Computed values

1. GaMe3 adsorbed on bare rutile GeO2(110), associative (non-dissociative) adsorption at 0.93 nm⁻²: r²SCAN+rVV10 (remark: at best metastable, as a reacted form is lower in r2SCAN+rVV10) shortest bond from adsorbate Ga to surface O 2.18 Å, largest change in Ga-C bond length on adsorption 0.068 Å, largest change in C-H bond length on adsorption 0.018 Å
2. GaEt3 adsorbed on W(110), with half a layer of O in threefold hollows (2×1), coverage 0.88 per nm², intact: r²SCAN+rVV10 shortest bond from adsorbate Ga to surface O 2.26 Å, largest change in Ga-C bond length on adsorption 0.032 Å, largest change in C-H bond length on adsorption 0.029 Å